{"compound": "HfO2 (hafnium oxide)", "space_group": "Pca21", "system": "W_Hf center, charge -3, spin 1/2, about C1 symmetry, nucleus: W with 5 O at 2.03 to 2.32 Å and 1 Hf at 2.92 Å, part of the defect and with the most spin", "method": "HSE06", "remark": "transition-metal guests' couplings missed their lab check; much of the isotropic part may be the PAW potential's error; the PAW potential made test molecules' isotropic parts too large; the electron may be partly the host's own; the orbital term is left out, and may be large; the isotropic part lacks core polarization; in a test radical the isotropic part was over 25% off the all-electron value", "¹⁸³W hyperfine tensor principal value of smallest magnitude [MHz]": -42.0, "¹⁸³W hyperfine tensor principal value of intermediate magnitude [MHz]": -69.9, "largest-magnitude principal value of the ¹⁸³W hyperfine tensor [MHz]": -128}